Calculated properties

At the rev-vdW-DF2 level, Pt in place of one Si atom 5.4 Å below the Si-terminated C49-TiSi2(021) surface (axes a < c < b) (remark: the real surface would probably be partly covered by its own adatoms) shows a Pt z-coordinate relative to the top atoms of the clean slab (positive towards vacuum) of -5.44 Å, a Δr(Pt) relative to the lattice site of 0.11 Å, a Pt–Si NN distance of 2.39 Å, a Pt–Ti NN distance of 2.67 Å, a q_Bader(Pt) of -1.59 e and a maximum host-atom displacement of 0.15 Å.
At the PBEsol on HSE06 geometries level, a complex of substitutional Ga on the Al site and substitutional Si on the Al site in theta-aluminum(III) oxide (charge 0, spin 1/2, on the Al site with 4 O at a mean 1.77 Å and the Al site with 4 O at a mean 1.77 Å, about C1 symmetry, nucleus: Ga with 4 O at 1.84 to 1.95 Å, part of the defect, 2.56 Å from the atom with the most spin) (remark: this charge is never the stable one; the isotropic part lacks core polarization) shows an A_iso(⁶⁹Ga) of 1735 MHz and a Ga-69 dipolar hyperfine constant A_dip (A∥ = A_iso + 2A_dip) of 40.5 MHz.